First-principles data

DFT-r2SCAN run on La5GaAl2 (space group I4/mcm), Sn substituting for Al, 1 in 8 finished: mean distance from the doped site to its 9 nearest neighbours = 3.310 Å, change in volume per atom = 0.965 %
DFT-PBEsol run on rhombohedral perovskite LaCuO3, vanadium dopant on a La site, 1 in every 8 substituted (remark: doubtful: the result may have an error that comes from the set-up or the analysis) finished: mean distance from the doped site to its 9 nearest neighbours = 2.273 Å
DFT-r2SCAN run on La3In4Ge (space group I4/mcm), Tl_{In}, 1 in every 16 substituted (remark: doubtful: the cells may differ in a second way, such as a distortion that only some of them made, so their differences needn't come from the stated change) finished: mean distance from the doped site to its 9 nearest neighbours = 3.316 Å
DFT-PBEsol run on Mg2Ga (space group P31c), Ge_{Ga} (9-fold site), 1 in every 18 substituted finished: mean distance from the doped site to its 9 nearest neighbours = 2.829 Å, change in volume per atom = 0.002 %